First-principles data

LaYS3 [P21/m] by r2SCAN+rVV10 -> 5d-projected electron count per La site in the occupied bands 1.7, 4f-projected electron count per La site in the occupied bands 0.2, normalized first moment of the occupied La 4f projected density of states about the VBM -1.58 eV, 4d-projected electron count per Y site in the occupied bands 1.7, 3p-projected electron count per S site in the occupied bands 4.7, normalized first moment of the occupied S 3p projected density of states about the VBM -2.10 eV
RbYN4H8 [No. 15] by r2SCAN shifted to the HSE06 gap -> energy at which direct absorption first reaches 1 per micrometre 4.18 eV, calculated onset–gap separation (E_onset − E_gap) 0.11 eV, energy at which direct absorption first reaches 10 per micrometre 5.63 eV, absorption coefficient at 589 nm from direct transitions 0.00 per μm, theoretical maximum power conversion efficiency of a 0.5 μm thick solar cell from direct absorption 0.0 %
Ag2K3HP4O14 [No. 2] by r²SCAN -> calculated smallest direct gap 0.98 eV
AsPS3 [No. 46] by r2SCAN+rVV10 -> main component Vzz of the EFG tensor at As -19.4 ×10²¹ V/m², quadrupole asymmetry parameter for arsenic 0.29, absolute value of the nuclear quadrupole coupling constant of arsenic 146 MHz, highest As NQR frequency 74.1 MHz, main component Vzz of the EFG tensor at P -5.00 ×10²¹ V/m², quadrupole asymmetry parameter for phosphorus 0.78
scandium ruthenium rhodium silicide Sc3RuRh2Si3 [No. 38] by r²SCAN -> main component Vzz of the EFG tensor at Ru 8.19 ×10²¹ V/m², quadrupole asymmetry parameter for ruthenium 0.14, absolute value of the nuclear quadrupole coupling constant of ruthenium 91.1 MHz, highest Ru NQR frequency 27.2 MHz, main component Vzz of the EFG tensor at Rh 5.18 ×10²¹ V/m², quadrupole asymmetry parameter for rhodium 0.64
La2OC2N4 [No. 15] by r²SCAN -> mean Bader charge on lanthanum atoms 2.16 e, mean Bader charge on carbon atoms 1.68 e, mean Bader charge on oxygen atoms -1.35 e, mean Bader charge on nitrogen atoms -1.58 e
Ti2AuIn intermetallic [No. 123] by r²SCAN -> ωp 4.71 eV, Fermi velocity vF (rms) 5.30 ×10⁵ m/s, product of resistivity and mean free path 13.1 ×10⁻¹⁶ Ω m², minimum plasma frequency 3.61 eV, ωp,max 5.17 eV, ρλ product along the best axis 11.3 ×10⁻¹⁶ Ω m²
Bi2Mg6PN [No. 225] by r²SCAN -> energy above hull (E_hull) 35 meV atom⁻¹, cohesive energy 2.87 eV atom⁻¹, density 5.07 g/cm^3, formation energy with SOC -0.556 eV atom⁻¹
yttrium tin selenide Y3SnSe2 [No. 15] by r2SCAN+rVV10 -> absorption cross section per particle volume (C_abs/V) for a small sphere immersed in water, 400 to 700 nm 16 μm²/μm³, absorption cross section per particle volume (C_abs/V) for a small sphere immersed in water, 700 to 1350 nm 12 μm²/μm³
lithium titanium vanadium oxide Li3TiV3O8 [No. 12] by r2SCAN+U -> Js 0.16 T
MnZr5N6 [C2/m] by r²SCAN -> 44 component of the elastic stiffness tensor in Voigt notation 159 GPa, 55 component of the elastic stiffness tensor in Voigt notation 160 GPa, 66 component of the elastic stiffness tensor in Voigt notation 150 GPa, 15 component of the elastic stiffness tensor in Voigt notation -17.1 GPa, 25 component of the elastic stiffness tensor in Voigt notation 18.4 GPa, 35 component of the elastic stiffness tensor in Voigt notation 0.8 GPa
manganese cobalt arsenide Mn3Co4As [No. 139] by r²SCAN -> lightness (L*) 76, CIE a* -5, CIELAB b* (+ yellow, − blue) -6, C* 8
calcium titanium oxide CaTiO3 [No. 148] by r2SCAN shifted to the HSE06 gap -> ordinary index no at 589 nm (E ⊥ c) 2.12, refractive index nc at 589 nm 1.99 [lab value: CaTiO3 (perovskite, Pnma): refractive index = 2.38 (at 589 nm, mean index); CaTiO3 (perovskite, orthorhombic, Pnma): refractive index = 2.38 (at 589 nm)]
Na2CaZn2Se4 [C2/m] by r2SCAN + SOC -> spin-orbit-induced spin splitting in the valence band 0.00 meV, valence-band spin-splitting constant 0.00 eV Å, spin-splitting energy ΔE (CB) 0.00 meV, k-linear conduction-band spin-splitting coefficient 0.00 eV Å
Ba2ScInSe5 [Cmc21] by r2SCAN+rVV10 -> mean Bader charge on barium atoms 1.45 e, mean Bader charge on scandium atoms 1.81 e, mean Bader charge on indium atoms 1.10 e, mean Bader charge on selenium atoms -1.16 e
Ba3Ag4Sn2 intermetallic [No. 12] by r²SCAN -> ε″ (interband, 0.5 eV) 67, ε″ (interband, 0.75 eV) 35, ε″ (interband, 1 eV) 19, ε″ (interband, 1.25 eV) 15, ε″ (interband, 1.5 eV) 24, ε″ (interband, 2 eV) 11